Computed values

At the DFT-r2SCAN level, a Ga dangling bond (backed by two As and one O) with added F near the interface of Al2O3 on cation-terminated In0.5Ga0.5As(001) (0.3 Å into the In0.5Ga0.5As from interface 2, the lower cation-terminated (001) face of In0.5Ga0.5As against Al2O3) (remark: one site in one model; the site was built around H, so may be tight; a lower structure may be missing; the passivant also bonds to other atoms; not checked against measurements) shows a binding energy (positive if bound) relative to interstitial F 6.6 Å into the In0.5Ga0.5As (Fermi level at the VBM of In0.5Ga0.5As) of 1.67 eV, a binding energy (positive if bound) relative to interstitial F 6.6 Å into the In0.5Ga0.5As (Fermi level at mid-gap of In0.5Ga0.5As) of 1.67 eV and a binding energy (positive if bound) relative to interstitial F 6.6 Å into the In0.5Ga0.5As (Fermi level at the CBM of In0.5Ga0.5As) of 1.67 eV.